{"formula": "Sn(O1−xSx)2 (x = 0.369)", "sg": "P42/mnm", "case": "random-alloy phase", "xc": "r2SCAN", "remark": "The cell didn't keep the structure that is given, since its atoms moved up to 1.6 Å from their sites, so its values are those of a distorted form", "mixing enthalpy [meV per atom]": 197.8, "interaction parameter of mixing Ω_mix [eV per shared site]": 1.274, "density [g/cm^3]": 5.43, "relative volume of mixing ΔV_mix/V_Vegard [%]": 5.5}
{"formula": "GaxP1−xN (x = 0.633)", "sg": "P63mc", "case": "random-alloy phase", "xc": "r2SCAN", "remark": "The cell didn't keep the structure that is given, since its atoms moved up to 2.7 Å from their sites, so its values are those of a distorted form; Its mixing energy is beyond any such alloy's, so the calculation probably failed", "mixing enthalpy [meV per atom]": -168.2, "interaction parameter of mixing Ω_mix [eV per shared site]": -1.449, "density [g/cm^3]": 4.73, "relative volume of mixing ΔV_mix/V_Vegard [%]": -15.4}